Simulation summary

Crystal, Space group, System, Method, Remark, Result
OH-terminated amorphous SiO2 (4.1 OH nm⁻²), -, "dicobalt hexacarbonyl tert-butylacetylene adsorbed, 1.45 nm² periodic slab model", optB88-vdW//r²SCAN+rVV10, not checked against measurements; one patch of a glass that a learned potential made; the slab has a lower form, ΔE_ads for the molecularly adsorbed state (negative = stable) -1.36 eV
"formation of [TeCl3(OH)(H2O)] and H2O from [TeCl2(OH)2(H2O)], Cl⁻ and H⁺ in aqueous solution", -, -, r²SCAN-D4/SMD//B3LYP-D4 with 12 explicit outer waters, "not checked against measurements, and ωB97M-V/SMD's mean absolute error on binding constants is 1.8 log units", common logarithm of the reaction equilibrium constant at 25 °C -3.0
isolated neutral Au–Bi diatomic system, -, "lowest electronic state found, positive when Bi carries the partial positive charge", scalar-relativistic r²SCAN, -, dipole moment at R = 1.6 Å 0.03 D; dipole moment at R = 1.8 Å -0.28 D; dipole moment at R = 2 Å -0.34 D; dipole moment at R = 2.2 Å -0.19 D; dipole moment at R = 2.4 Å 0.10 D
amorphous oxide with a metal composition of In:Ga:Zn = 1:3:6, -, "O atom (bonded to 1 In, 1 Ga and 2 Zn; 3.52 Å from the defect) at interstitial H (charge -1; as a hydroxyl; nearest metals Ga at 2.4 Å, Zn at 2.6 Å, In at 2.7 Å, In at 2.7 Å and Zn at 3.0 Å)", DFT (r2SCAN), "not checked against measurements; a learned potential made the glass; metals trap two of the electrons, and in HSE06 such forms are almost never as stable as charge +1; without the cell's charged background, about 0.2 eV higher per unit of positive charge; with the core hole its sign may differ", "O 1s binding energy shift without final-state effects, relative to the O average in the defect-free film 0.11 eV; initial-state O 1s core-level binding energy shift relative to the same atom in the defect-free structure 0.11 eV"
amorphous Al2O3 film with Mo(110) top and bottom electrodes and 6.2 × 10¹⁴ cm⁻² of extra oxygen, -, O atom (bonded to 2 Al at 1.73 to 1.84 Å and 1 Mg at 1.93 Å; bonded to the added Mg; 3.8 Å into the amorphous Al2O3 from the electrode's outer plane) at Mg on Al's site (2.5 Å into the amorphous Al2O3 from the electrode's outer plane) in a stack, r²SCAN ΔSCF, "atoms' shifts narrowly missed their lab check; one small model of the interface; the stack has a lower, rebuilt form; the oxide's binding energies are probably too high", "O 1s binding energy relative to the Fermi level, calibrated to one measured line 530.88 eV"
amorphous In-Zn oxide (In:Zn = 1:1), -, "Zn atom (bonded to 4 O; 2.56 Å from the defect) at interstitial H (charge +1; as a hydroxyl; nearest metals Zn at 2.4 Å, Zn at 2.6 Å, In at 2.6 Å, In at 2.8 Å and In at 3.0 Å)", LAK on r²SCAN geometries, "such values missed their lab check; a learned potential made the glass; the sign means little, as η is near 1", ⁶⁷Zn quadrupole coupling C_Q (eQV_zz/h) -29.2 MHz
amorphous oxide with a metal composition of In:Ga:Zn = 1:1:2, -, "Ga atom (bonded to 4 O at 1.83 to 1.85 Å), quenched structure 1, no defects", r²SCAN with semicore states, "such values missed their lab check; a learned potential made the glass; the sign means little, as η is near 1", ⁷¹Ga quadrupolar coupling constant C_Q -5.4 MHz
"Hf(OEt)4 adsorbed on TiN(111), with a full layer of O in the places of the next N", -, "adsorbed without dissociation, 0.68/nm²", r²SCAN+rVV10, "an idealized termination; at best metastable, as a reacted form is lower in r2SCAN+rVV10; a bond of the surface opens", "substrate deformation energy E_def,sub 1.50 eV; deformation energy of the adsorbate 0.97 eV; adsorbate-surface interaction energy relative to the deformed fragments -4.42 eV; ΔE_c,nl on adsorption (nonlocal dispersion term) -0.79 eV"
c-BN, -, "boron-site titanium, charge +1, defect conc. 1E20 cm-3, w/o free-carrier scattering", r²SCAN + T-matrix and Boltzmann transport, this method missed its lab check on dopants that give free carriers; the defect's scattering is probably a little low, "κ_L (300 K, defect IFC perturbation only) 354 W/(m K)"
CuAl2, No. 140, "(112)-oriented surface, outer planes as cut: Al/Al2Cu2/Al/Al at depths of 0.0/0.7/1.3/2.1 Å, axes: 6.0 × 6.0 × 4.9 Å", RPBE//rev-vdW-DF2, not checked against measurements, surface energy σ 1.02 J m⁻²
[Ti(C2H4NO2)(OH)3(H2O)] (solvent: water), -, "distorted octahedral, singlet, ligand bound by 1 O on N and 1 carbonyl O, protonated at amide N; ligand, in any protonation state: acetohydroxamate", B3LYP-D4/C-PCM with no outer waters, -, bond length from Ti to the ligand's O on N 1.999 Å; bond length from Ti to the ligand's carbonyl O 2.128 Å; bond distance between titanium and the hydroxyl oxygen 1.854 Å; Ti–OH2 bond length 2.319 Å
otherwise hydrogen-covered silicon (001)-(2×1) surface, -, "reaction SiCl4(g) → SiCl3* + Cl* (dissociative adsorption) at the two atoms of one dimer (bare Ge and bare Ge), 2.36 nm² simulation cell", r²SCAN+rVV10, -, "R(Si-Ge) in the transition-state geometry, new bond 2.74 Å; R(Cl-Ge) in the transition-state geometry, new bond 3.60 Å; R(Si-Cl) in the transition-state geometry, bond broken 2.09 Å; lower bound on the imaginary mode frequency at the first-order saddle point 39 cm-1"
"thermal ALD of Ru on Ru(0001) from Ru(PhEt)(chd), then O3, then H2", -, "doses: 10 Pa for 2 s then 100 Pa for 10 s then 100 Pa for 10 s, with 5 s purges, PhEt: ethylbenzene, chd: 1,3-cyclohexadiene", a mean-field microkinetic model on rev-vdW-DF2 (worse than guessing on published processes), "this model missed its lab check; the model has no sink for the precursor's carbon, so any that stays limits growth; self-limited growth", net Ru loading per cycle at T = 200 °C 2.5 atoms/nm²; net Ru loading per cycle at T = 300 °C 2.5 atoms/nm²; net Ru loading per cycle at T = 400 °C 1.5 atoms/nm²
bare monoclinic HfO2(-111), -, "reaction Hf(NEtMe)4 → Hf(NEtMe)3* + NEtMe* (dissociative adsorption), 1.31 nm² cell", rev-vdW-DF2//r²SCAN+rVV10, not checked against measurements, "reaction energy relative to the separated reactants -2.71 eV; product energy referenced to the separated reactants, at the energetically preferred site found -3.46 eV"
solid In(OtBu)3(C2H7N) (C2H7N has SMILES CNC), -, "molecular crystal (hypothetical), prototype: Ga analogue, space group: P21/c, f.u. per primitive cell: 4, disorder: approximated by an ordered model", r²SCAN-D4//rev-vdW-DF2, "the same calculation in rev-vdW-DF2 missed its lab check on differences between like compounds; the real compound may be bridged, and far less volatile", electronic energy change on sublimation (no vibrational terms) 115.4 kJ/mol; sublimation enthalpy at 298 K from the static energy with a −2RT correction 110.4 kJ/mol; van der Waals (D4) contribution to the static-lattice sublimation energy 66.4 kJ/mol
OH-terminated amorphous InGaZnO4 (6.9 OH nm⁻²), -, "MoO2Cl2 adsorbed, 1.16 nm² periodic slab model", HSE06-D3(BJ)//r²SCAN+rVV10, not checked against measurements; one patch of a glass that a learned potential made; the adsorbed molecule has a nearly broken bond; the slab has a lower form, ΔE_ads for the molecularly adsorbed state (negative = stable) -2.06 eV